{"formula": "C16 Al2Cu", "case": "(101) surface plane, thickness t = 9.4 Å", "xc": "PET-MAD-S 1.6 (machine-learned potential)", "surface energy per unit area [J m-2]": 1.3}
{"formula": "tetragonal Ta2VC3", "sg": "#139", "case": "(110) surface plane, thickness t = 6.6 Å", "xc": "DFT (LDA)", "work function Φ [eV]": 3.9}
{"formula": "Na2SrGeS4", "sg": "I-42m", "xc": "DFT-PBEsol", "mean high-frequency relative permittivity": 4.594, "mean long-wavelength refractive index": 2.143, "double refraction (n_e − n_o)": 0.051}
{"formula": "alpha-quartz SiO2", "sg": "P3121", "case": "(0001) surface, 10.9 Å film", "xc": "DFT-PBEsol", "mean nearest-neighbor separation [Å]": 1.607, "film thickness measured between the outermost atomic centers [Å]": 10.02, "separation of the closest pair of atoms [Å]": 1.529}
{"formula": "orthorhombic Cu3Al", "sg": "#47", "case": "neutral aluminum vacancy defect, supercell of 32 atoms", "xc": "AM05", "N(E) within ~0.4 eV of E_F [states/eV per atom]": 0.295}
{"formula": "monoclinic MoSeTe", "sg": "#11", "case": "sheet, 1L", "xc": "PBE+D3(BJ)", "work function Φ [eV]": 4.7}
{"formula": "orthorhombic GeZrO4", "sg": "#65", "xc": "HSE06@PBE", "theoretical E_g [eV]": 3.2}
{"formula": "Li2BaMgAs2O8", "sg": "P-3", "xc": "PBEsol+D3", "remark": "doubtful", "hole effective mass (harmonic mean over directions) [m0]": 2.453}
{"formula": "monoclinic In3Ga2AsSb4", "sg": "#8", "xc": "DFT (LDA)", "E_form [eV/atom]": -0.1}
{"formula": "monoclinic W2V2S7Se", "sg": "#6", "case": "chlorine substituting for sulfur (site 4 of 7), dopant: Cl, 14.3%", "xc": "PBE+D3(BJ)", "cell length a [Å]": 5.483, "b-axis lattice constant [Å]": 3.158, "c [Å]": 11.99, "⟨d⟩ from the doped site to its 3 NNs [Å]": 2.407, "volume change per atom [%]": 0.174}
{"formula": "cubic MoCoSi", "sg": "#216", "case": "(110) surface plane, thickness t = 9.8 Å", "xc": "DFT-PBE", "remark": "doubtful", "N(E) within ~0.2 eV of E_F [states/eV per atom]": 0.620, "spin polarization near E_F [%]": 5.32}
{"formula": "cubic GeNiSi", "sg": "#216", "xc": "DFT (LDA)", "remark": "doubtful: it includes the strain energy of another functional's geometry", "E_form [eV/atom]": -0.3}